ZrTa3Nb4N8 (P3m1), +1% biaxial strain in the (0001) plane; PBE; cell volume per atom: 11 Å³ per atom